First-principles data

With r2SCAN, we obtain for an O atom (bonded to 2 In and 1 Zn; to 2 In and 2 Zn without the defect; 1.68 Å from the defect) at interstitial H (charge +1; as a hydroxyl; nearest metals Zn at 2.4 Å, In at 2.5 Å, In at 2.6 Å, In at 2.7 Å and In at 3.0 Å) in amorphous In-Ga-Zn oxide (In:Ga:Zn = 5:1:6) (remark: not checked against measurements; a learned potential made the glass; the structure isn't a minimum in HSE06; without the cell's charged background, about 0.2 eV higher per unit of positive charge; with the core hole its sign may differ) an initial-state chemical shift of the O 1s binding energy from its mean in the defect-free film of -0.13 eV and an initial-state chemical shift of the O 1s XPS binding energy from the same atom's defect-free value of 0.22 eV.

Calculations on an O atom (neighbours In at 2.16 Å (which has 5 O), In at 2.18 Å (5 O), Zn at 2.22 Å (5 O), In at 2.29 Å (6 O); 2.15 Å from the defect) at an O vacancy (charge +2; the missing O was bonded to 2 In and 1 Zn; nearest metals Zn at 1.7 Å, In at 2.5 Å, In at 2.6 Å, In at 3.4 Å and In at 3.5 Å) in amorphous oxide with a metal composition of In:Ga:Zn = 10:1:1 with HSE06 on r²SCAN geometries (remark: such values missed their lab check; a learned potential made the glass) yield a C_Q(¹⁷O) of -3.01 MHz and an electric-field-gradient (EFG) asymmetry η of 0.45.

With r2SCAN, we obtain for Tl-doped InGaZnO4 (R3m, 11.1% of Zn sites substituted, 1.4×10²¹ cm⁻³) (crystal with Ga and Zn in separate layers, periodic array of neutral dopants, at the undoped r2SCAN lattice, no spin-orbit coupling) (remark: not checked against measurements) a height of the Fermi level above the conduction band bottom for rigid-band doping of the pure crystal to the same free-electron density of 1.338 eV and an electronic density of states at EF from the undoped band structure, rigidly filled with the same number of conduction electrons of 2.1e+21 per eV per cm³.

With optB88-vdW//rev-vdW-DF2, we obtain for the reaction Mo(PhEt)2* → Mo(cyclo[C(CHCH3)CHCHCHCHCH])(PhEt)* + H* on Mo(110) precovered with 0.6 PhEt per nm² (1.75 nm² cell, PhEt: ethylbenzene) (remark: the same calculation in rev-vdW-DF2 missed its lab check on clean surfaces' barriers) an intrinsic activation energy of the surface step, from the adsorbed reactant of 0.43 eV.

Calculations on a Si vacancy near the interface of SiO2 on Si0.5Ge0.5(001) strained to Si (2.2 Å into the Si0.5Ge0.5 from interface 1, at a site bonded to 2 Ge + 2 Si) with r2SCAN (remark: one site in one model; not converged with the cell's size; the same calculation in HSE06 missed its lab check) yield a 0/-1 CTL relative to the Si0.5Ge0.5 VBM of 0.14 eV.

With r²SCAN+rVV10, we obtain for the band of the wag of NH2 bonded to Hf and Si (mixed with the rock of NH2 bonded to Si; Si-N stretch of NH2 bonded to Si; the lower in wavenumber of 2 such; one mode per cell) at the reacting site after the step N-H* + HfCl4 → N-HfCl3* + HCl on (101)-oriented alpha-cristobalite SiO2 with 4.9 surface NH2 sites per nm² (1.6 nm² cell) (remark: not checked against measurements; one of several forms of this termination; the product may have lower forms) an IR intensity per cell from the dynamic dipole normal to the surface of 6.8 km/mol.

Calculations on CCHCHCHC(ads) → CCHCCHC(ads) + H(ads) on TiSi(210) (Si termination, b < c < a setting) with rev-vdW-DF2 yield a C-H separation at the saddle point for the dissociating bond of 1.56 Å, a magnitude of the TS imaginary frequency with the slab atoms held fixed of 1025 1/cm, a net charge on the adsorbate at the saddle point (Bader partitioning) of -3.15 e and a change in forward activation energy on including zero-point energy of -0.22 eV.

Calculations on a B(Si)-O(i) pair in 4H-silicon carbide (space group P6_3mc) (4H polytype, charge -1, Cs symmetry, local vibrational mode: the 5th highest of 5, mainly a stretch of C-B, in a phonon gap) with r2SCAN (remark: its lab check passed, but had no case like this) yield a change in harmonic wavenumber when the defect's boron-11 atom is replaced by boron-10 of 13.6 1/cm and a Δν_harm (¹²C→¹³C, one C at 1.75 Å from defect B) of -6.0 1/cm.

Calculations on cubic SiC (3C, F-43m) with 3.12% of the silicon atoms replaced by manganese (1.5×10²¹ cm⁻³) (periodic array of neutral dopants, at the undoped r2SCAN lattice) with r2SCAN (remark: not checked against measurements) yield a mean lattice strain Δa/a on cell relaxation of 0.140 %, a relative change in lattice parameter per unit dopant concentration of 0.92 Å3 and a calculated ΔEg from dopant-induced strain only of 0.003 eV.

With harmonic transition-state theory on optB88-vdW//rev-vdW-DF2, we obtain for the reaction CH3CH(CH3)OH* → CH3CH(CH3)O* + H* on Ru(0001) precovered with 5.9 Cl per nm² (1.02 nm² cell) (remark: the same calculation in rev-vdW-DF2 missed its lab check on clean surfaces' barriers; may be too fast, as any rise to the separated fragments isn't counted) a base-10 logarithm of the forward reaction rate constant in s⁻¹ at 200 °C of 3.5, a base-10 logarithm of the forward reaction rate constant in s⁻¹ at 300 °C of 5.1 and a base-10 logarithm of the forward reaction rate constant in s⁻¹ at 400 °C of 6.3.

With r²SCAN+rVV10//rev-vdW-DF2, we obtain for the reaction Ti(N(CH3)2)Cp(NH)* + H* → TiCp(NH)* + HN(CH3)2* on N/Ti-terminated TiN(100) (remark: the same calculation in rev-vdW-DF2 missed its lab check; the saddle is only one stage's, and another may be higher; DFT didn't follow the whole path) an activation barrier from reactants adsorbed at infinite separation of 1.73 eV.

With HSE06+D3(BJ), we obtain for an O vacancy with 2 N in place of 2 O beside it near the interface of amorphous HfO2 on monolayer MoS2 (1.1 Å into the amorphous HfO2 from interface 1) (remark: one site in one model; involves a charge at which two N have bonded as N2 or its anion; the defect moves or rebonds away from this site) a total spin moment in charge state +3 of 1 Bohr magnetons and a max. Hirshfeld spin per atom (N, q = +3) of 0.39 Bohr magnetons.

With r2SCAN, we obtain for Al on Si's site next to S on Si's site in diamond cubic Si (space group Fd-3m) (net spin 0 μB at charge +1 and 1 μB at charge 0) (remark: such barriers missed their lab check, and real ones can be far lower) a classical barrier to hole trapping by the defect in charge state 0, from configuration-coordinate curves of 0.40 eV.

With ωB97M-V//ωB97X-D3(BJ), we obtain for the gas-phase protonolysis of (EtCp)Rh(CO)2 by HCOOH, giving Rh(HCOO)(CO)2 and EtCpH (EtCpH: 1-ethylcyclopentadiene) (remark: this method missed its lab check on transition metals' reaction enthalpies) a ΔH of reaction at 298 K of 66.3 kJ/mol, a Gibbs free energy of reaction at 100 °C and 1 bar of 64.3 kJ/mol, a Gibbs free energy of reaction at 200 °C and 1 bar of 63.4 kJ/mol, a Gibbs free energy of reaction at 300 °C and 1 bar of 62.4 kJ/mol and a Gibbs free energy of reaction at 400 °C and 1 bar of 61.3 kJ/mol.

With r2SCAN, we obtain for boron- and gadolinium-codoped wurtzite AlN, with 8.33% and 8.33% of cation sites occupied, respectively (stress-free, one quasi-random Al40B4Gd4N48 cell, uniform polarization reversal through the layered hexagonal structure) a spontaneous polarization Ps (half the switched charge along c) of 130.7 μC cm⁻².

With optB86b-vdW on r²SCAN geometries, we obtain for Au diffusion via vacancies in hafnium carbide (space group Fm-3m) (on C's site, paired with a vacancy of C) (remark: not checked against measurements; activation energies built on it missed their lab check) an activation energy for migration in three dimensions of 3.90 eV and a highest transition-state energy among the impurity hops, referenced to the ground-state impurity–vacancy complex of 2.57 eV.